Crystal & Space group & Method & Modulus of elasticity in shear [GPa] & E [GPa] \\
\hline
AlTi$_4$O$_2$ & P6$_3$/mmc & DFT-r2SCAN & 122 & 299 \\
SnNi$_4$Mg & F$\bar{4}$3m & DFT-r2SCAN & 50 & 136 \\
NiTi2Te4 & P2/c & DFT-r2SCAN & 36 & 87 \\
Ca2TeSe & Fd-3m & r2SCAN+rVV10 & 32 & 78 \\
SrCdO2 & R-3m & DFT-r2SCAN & 43 & 115 \\
Au$_4$Ti$_4$C$_3$ & P$\bar{3}$m1 & DFT-r2SCAN & 75 & 196 \\
ZrP & Fm-3m & DFT-r2SCAN & 84 & 210 \\
LiMgPdSn-type AlCoFeTi & - & DFT-r2SCAN & 149 & 361 \\
NbAlBa$_2$O$_6$ & R$\bar{3}$m & DFT-r2SCAN & 71 & 181 \\
KBaPdTaO6 & F-43m & r2SCAN+rVV10 & 113 & 280 \\
In$_3$P$_6$N$_{13}$ & R3m & DFT-r2SCAN & 78 & 198 \\
WInO$_3$ & Pm$\bar{3}$m & DFT-r2SCAN & 103 & 267 \\
Ta30N49 & Cm & DFT-r2SCAN & 104 & 273 \\
PbInHf$_3$B$_4$ & P3m1 & DFT-r2SCAN & 97 & 233 \\
Ir$_5$Th$_2$Na$_2$Si$_5$ & P4/nmm & r2SCAN+rVV10 & 44 & 110 \\
MgLa$_2$Si$_2$ & P4/mbm & DFT-r2SCAN & 45 & 111 \\